Task: estimate the r²SCAN+D3(BJ) result for Ta2ReS3Se3 [Cm].
Answer: formation energy -1.0 eV per atom

Q: What does RPA@r²SCAN give for hexagonal AlB₃N₃As [P-6m2, No. 187]?
A: The formation energy is 1.9 eV per atom.

Task: estimate the HSE06 result for tetragonal La₂Cu₃Al₄Ge [P-4m2, No. 115] (remark: doubtful: it includes the strain energy of another functional's geometry).
Answer: formation energy -0.5 eV per atom

Task: estimate the SCAN result for trigonal Nb₃Cr₂Mo₄ [P-3m1, No. 164] (remark: doubtful: it includes the strain energy of another functional's geometry).
Answer: formation energy 0.0 eV per atom

Q: What does LDA give for orthorhombic C₈H₆I₂N₂ [Pca2₁, No. 29] (remark: doubtful: it includes the strain energy of another functional's geometry)?
A: The formation energy is -0.1 eV per atom.

Task: estimate the PBEsol result for orthorhombic Ni₂SnSb [Amm2, No. 38].
Answer: formation energy -0.2 eV per atom

Q: What does MS-B86bl give for hexagonal Co₆BGa₂ [P-62m, No. 189] (spins ferromagnetic) (remark: doubtful: it includes the strain energy of another functional's geometry)?
A: The formation energy is -0.1 eV per atom.

Q: What does PBEsol give for tetragonal InAgSe₂ [P-42₁m, No. 113]?
A: The formation energy is -0.3 eV per atom.
When InAgSe2 (I-42d) is measured, the formation enthalpy is -241.8 kJ/mol.

Task: estimate the PBEsol result for orthorhombic ordered Ba₂Sr₀.₅Ca₀.₅NBi [Cmmm, No. 65].
Answer: formation energy -0.9 eV per atom

Q: What does N12 give for orthorhombic TaV₂Cr₄Mo [Pmmm, No. 47]?
A: The formation energy is 0.0 eV per atom.

Q: What does revTPSS give for tetragonal Na₂AgPd₃Al₄ [P-4m2, No. 115] (remark: doubtful: it includes the strain energy of another functional's geometry)?
A: The formation energy is -0.3 eV per atom.

Task: estimate the TPSS result for hexagonal Hf₃Zr₃RuBi₂ [P-62m, No. 189] (remark: doubtful: it includes the strain energy of another functional's geometry).
Answer: formation energy -0.4 eV per atom